Calculated properties

largely disordered Zr3Ni/ZrO2 interface, interfacial oxygen 4.5 nm⁻² by DFT (r2SCAN) (remark: a learned potential made the glass) -> electrode work function (WF) after interface cleavage 3.485 eV
Al(001)/Ti-terminated Ti2AlC(0001) by r2SCAN+rVV10 -> interlayer distance at the interface 2.24 Å
1L-PtS2/Sb(0001) interface by r2SCAN+rVV10 with HSE06 band edges (remark: this method failed a lab check: a barrier's change between two contacts, against spectra) -> n-type Schottky barrier 0.429 eV, p-type Schottky barrier 2.221 eV
film of Ta0.7Zr0.3O2.35 on SiGe by dielectric-dependent PBE0 (remark: a learned potential made the glass; this method failed its lab check) -> calculated band gap of the dielectric 5.543 eV
AlP(100)/LuN(100) junction by r2SCAN+rVV10 -> ideal work of separation (W_sep) 1.63 J/m2, minimum atom–atom distance between film and substrate 1.91 Å, dipole potential step across the interface 1.89 eV
HgxCd1−xSe (x = 0.1875)/InAs1−xSbx (x = 0.25) interface, (110) orientation, at the in-plane lattice constant of GaSb by HSE06 + SOC -> valence band offset Ev(Hg0.1875Cd0.8125Se) − Ev(InAs0.75Sb0.25) -0.913 eV, calculated Eg(Hg0.1875Cd0.8125Se) 1.038 eV, calculated Eg(InAs0.75Sb0.25) 0.081 eV
ZnGeAs2(110)/ZnSe(110) junction by r2SCAN+rVV10 -> ideal work of adhesion 1.26 J/m2, d_min across the interface 2.39 Å, potential energy step across the interfacial dipole layer 0.00 eV
4H-SiC(0001) contacted by Lu5Si3 by DFT (r2SCAN) -> specific interface energy γi 1.70 J/m2
Ni(001)/LiF(110) by r2SCAN+rVV10 with HSE06 band edges -> n-type Schottky barrier 5.47 eV
Hf3Ge2(110)/PbS(110) junction by r2SCAN+rVV10 (remark: this method failed a lab check: work of separation) -> ideal work of separation (W_sep) 2.18 J/m2
rhombohedral BaTiO3(11-20)/MgAl2O4(110) junction by r2SCAN+rVV10 -> ideal work of separation (W_sep) 2.70 J/m2, minimum atom–atom distance between film and substrate 1.83 Å, dipole potential step across the interface -0.58 eV
Dy2O3(110) covered by Hf(0001) by r2SCAN+rVV10 with HSE06 band edges (remark: this method failed a lab check: a barrier's change between two metals on one substrate; 4f levels left out) -> n-type Schottky barrier 1.11 eV, p-type Schottky barrier 4.38 eV
P4/nmm NdOBr(001) on R-3m CuAlO2(01-12) by r2SCAN+rVV10 -> ideal work of separation (W_sep) 0.33 J/m2, minimum atom–atom distance between film and substrate 3.05 Å, dipole potential step across the interface -0.51 eV
film of Al2O3 on Ge by r2SCAN with hybrid band edges, after melting in r2SCAN (remark: this method failed its lab check) -> electron barrier height 2.633 eV, hole barrier height 3.999 eV; vs experiment: the interface of Ge with Al2O3: conduction band offset 2.1 eV (Al2O3's edge is the higher, film, oxide grown by ALD, internal photoemission)
TiSb2(101)/YF3(010) junction by r2SCAN+rVV10 -> minimum atom–atom distance between film and substrate 2.13 Å, dipole potential step across the interface 0.70 eV
film of Ti0.6Y0.4O1.8 on GaN by r2SCAN with hybrid band edges (remark: a learned potential made the glass; this method failed a lab check: barrier for electrons) -> electron barrier height 1.035 eV